Simulation summary

Q: What does HSE06 hybrid DFT give for Se at the As position (Se_As) (site 2 of 3) in Al5InAs6 (P-4m2) (1/12 substitution)?
A: The calculated widest gap near the Fermi level is 1.541 eV and the calculated gap between filled and empty levels is 0.000 eV.

Q: What does r2SCAN meta-GGA give for a NiSi(100) slab (Pmmn) (7.4 Å thin film)?
A: The surface energy is 1.7 J/m².

Task: estimate the HSE06 hybrid DFT result for a double perovskite WCoSr2O6(100) slab (I4/m) (11.0 Å thin film) (remark: not the ground state).
Answer: magnetic moment 0.3 μB per atom

Q: What does r2SCAN meta-GGA give for neutral antisite Ga on the Al sublattice (Ga_Al) in Al2GaHf (I4/mmm) (supercell of 36 atoms)?
A: The mean outward shift of the defect site's first shell of neighbours is 0.007 Å and the largest shift of a host atom is 0.050 Å.

Task: estimate the HSE12s result for SnGe4 (Cm).
Answer: density of states within about 0.4 eV of the Fermi level 0.014 states/eV per atom

Task: estimate the WC result for a slab cut parallel to the (110) plane of NiFeTi4 (roughly 8 Å in thickness, outermost Fe sites occupied by Cu).
Answer: density of states within about 0.2 eV of the Fermi level 1.035 states/eV per atom

Task: estimate the r2SCAN meta-GGA result for the (110) surface of Y2Pt6Si (C2/m) (9.5 Å film).
Answer: calculated band gap 0.0 eV

Q: What does HSE06 hybrid DFT give for a Cs2GeBr6(111) slab (Fm-3m) (12.3 Å thin film)?
A: The surface energy is 0.1 J/m².

Q: What does DFT-LDA give for the (001) surface of SrPdSi (P213) (13.0 Å film)?
A: The work function is 3.5 eV.

Q: What does GGA-PBEsol give for SnPbSSe (Cm)?
A: The hole mass (harmonic mean over directions) is 0.189 m_e, the shear modulus (Hill average) is 18.53 GPa, the Young's modulus (Hill average) is 47.26 GPa, the Poisson's ratio (Hill average) is 0.275 and the longitudinal speed of sound in a polycrystal is 2.903 km/s.

Task: estimate the GGA-PBEsol result for Au at the Ag position (Au_Ag) in Cu3AgLa2 (Fmmm) (1/6 substitution).
Answer: density of states within about 0.4 eV of the Fermi level 0.671 states/eV per atom

Task: estimate the HSE06 hybrid DFT result for a FeMo2Ta3(101) slab (P4/mmm) (9.0 Å thin film).
Answer: magnetic moment 0.3 μB per atom